Simulation summary

crystal; space group; theory; result
Hf4Pd15Al; P4/mmm; r2SCAN meta-GGA; "bare plasma frequency ω_pl 2.58 eV; Fermi velocity v_F (rms) 6.96 ×10⁵ m/s; electrical resistivity times electron MFP 54.6 ×10⁻¹⁶ Ω m²; minimum plasma energy ħω_p 2.11 eV; maximum plasma frequency 2.79 eV; best-axis ρλ 45.1 ×10⁻¹⁶ Ω m²"
Ge1 Ni12 Sn3; P4/mmm; r2SCAN meta-GGA; "bare plasma frequency ω_pl 1.75 eV; Fermi velocity v_F (rms) 1.88 ×10⁵ m/s; electrical resistivity times electron MFP 36.9 ×10⁻¹⁶ Ω m²; minimum plasma energy ħω_p 1.49 eV; maximum plasma frequency 1.87 eV; best-axis ρλ 30.7 ×10⁻¹⁶ Ω m²"
B2 Fe5 Ti2 V1; P4/mbm; r2SCAN meta-GGA; "bare plasma frequency ω_pl 1.75 eV; Fermi velocity v_F (rms) 1.74 ×10⁵ m/s; electrical resistivity times electron MFP 29.7 ×10⁻¹⁶ Ω m²; minimum plasma energy ħω_p 1.50 eV; maximum plasma frequency 2.16 eV; best-axis ρλ 18.2 ×10⁻¹⁶ Ω m²"
Sc5Pt2; Ibam; r2SCAN meta-GGA; "bare plasma frequency ω_pl 1.95 eV; Fermi velocity v_F (rms) 1.70 ×10⁵ m/s; electrical resistivity times electron MFP 24.7 ×10⁻¹⁶ Ω m²; minimum plasma energy ħω_p 1.65 eV; maximum plasma frequency 2.34 eV; best-axis ρλ 17.5 ×10⁻¹⁶ Ω m²"
SrCaAg2; Pmma; r2SCAN meta-GGA; "bare plasma frequency ω_pl 4.11 eV; Fermi velocity v_F (rms) 5.41 ×10⁵ m/s; electrical resistivity times electron MFP 18.1 ×10⁻¹⁶ Ω m²; minimum plasma energy ħω_p 3.64 eV; maximum plasma frequency 4.89 eV; best-axis ρλ 13.3 ×10⁻¹⁶ Ω m²"
Pd1 Ru1 V1; Cmc2₁; r2SCAN meta-GGA; "bare plasma frequency ω_pl 4.53 eV; Fermi velocity v_F (rms) 4.08 ×10⁵ m/s; electrical resistivity times electron MFP 10.5 ×10⁻¹⁶ Ω m²; minimum plasma energy ħω_p 3.43 eV; maximum plasma frequency 5.10 eV; best-axis ρλ 8.35 ×10⁻¹⁶ Ω m²"
La2 Sb1 Se5; Pbam; r2SCAN+rVV10; "bare plasma frequency ω_pl 2.00 eV; Fermi velocity v_F (rms) 3.80 ×10⁵ m/s; electrical resistivity times electron MFP 54.1 ×10⁻¹⁶ Ω m²; minimum plasma energy ħω_p 1.14 eV; maximum plasma frequency 2.68 eV; best-axis ρλ 28.1 ×10⁻¹⁶ Ω m²"
B2 Mn5 Sc2 Ta1; P4/mbm; r2SCAN meta-GGA; "bare plasma frequency ω_pl 3.03 eV; Fermi velocity v_F (rms) 3.11 ×10⁵ m/s; electrical resistivity times electron MFP 18.9 ×10⁻¹⁶ Ω m²; minimum plasma energy ħω_p 1.70 eV; maximum plasma frequency 4.67 eV; best-axis ρλ 8.72 ×10⁻¹⁶ Ω m²"
Cu2ZrTe3; P21/m; r2SCAN+rVV10; "bare plasma frequency ω_pl 0.31 eV; Fermi velocity v_F (rms) 1.87 ×10⁵ m/s; minimum plasma energy ħω_p 0.08 eV; maximum plasma frequency 0.51 eV; best-axis ρλ 439 ×10⁻¹⁶ Ω m²"
Co2 Ni1 Sc5; I4/mcm; r2SCAN meta-GGA; "bare plasma frequency ω_pl 2.03 eV; Fermi velocity v_F (rms) 2.12 ×10⁵ m/s; electrical resistivity times electron MFP 27.3 ×10⁻¹⁶ Ω m²; minimum plasma energy ħω_p 1.86 eV; maximum plasma frequency 2.11 eV; best-axis ρλ 25.6 ×10⁻¹⁶ Ω m²"
Mo1 Ru3 V4; Pmmm; r2SCAN meta-GGA; "bare plasma frequency ω_pl 4.77 eV; Fermi velocity v_F (rms) 3.60 ×10⁵ m/s; electrical resistivity times electron MFP 8.84 ×10⁻¹⁶ Ω m²; minimum plasma energy ħω_p 4.07 eV; maximum plasma frequency 5.13 eV; best-axis ρλ 7.66 ×10⁻¹⁶ Ω m²"
Al4 Ga5 Zn1; C2/m; r2SCAN meta-GGA; "bare plasma frequency ω_pl 8.28 eV; Fermi velocity v_F (rms) 11.4 ×10⁵ m/s; electrical resistivity times electron MFP 8.59 ×10⁻¹⁶ Ω m²; minimum plasma energy ħω_p 7.33 eV; maximum plasma frequency 8.77 eV; best-axis ρλ 7.74 ×10⁻¹⁶ Ω m²"
Ag5 Mg1; C2/m; r2SCAN meta-GGA; "bare plasma frequency ω_pl 8.30 eV; Fermi velocity v_F (rms) 13.0 ×10⁵ m/s; electrical resistivity times electron MFP 9.59 ×10⁻¹⁶ Ω m²; minimum plasma energy ħω_p 8.05 eV; maximum plasma frequency 8.50 eV; best-axis ρλ 9.17 ×10⁻¹⁶ Ω m²"
B2 Ge1 Mg2 Rh5; P4/mbm; r2SCAN meta-GGA; "bare plasma frequency ω_pl 2.84 eV; Fermi velocity v_F (rms) 4.51 ×10⁵ m/s; electrical resistivity times electron MFP 30.3 ×10⁻¹⁶ Ω m²; minimum plasma energy ħω_p 2.54 eV; maximum plasma frequency 3.37 eV; best-axis ρλ 22.5 ×10⁻¹⁶ Ω m²"
As3 Ni12 Si1; P4/mmm; r2SCAN meta-GGA; "bare plasma frequency ω_pl 3.07 eV; Fermi velocity v_F (rms) 2.34 ×10⁵ m/s; electrical resistivity times electron MFP 13.5 ×10⁻¹⁶ Ω m²; minimum plasma energy ħω_p 2.36 eV; maximum plasma frequency 3.36 eV; best-axis ρλ 11.0 ×10⁻¹⁶ Ω m²"
Ag2 Al1 Au3; Cmmm; r2SCAN meta-GGA; "bare plasma frequency ω_pl 7.27 eV; Fermi velocity v_F (rms) 11.3 ×10⁵ m/s; electrical resistivity times electron MFP 10.7 ×10⁻¹⁶ Ω m²; minimum plasma energy ħω_p 7.04 eV; maximum plasma frequency 7.52 eV; best-axis ρλ 9.99 ×10⁻¹⁶ Ω m²"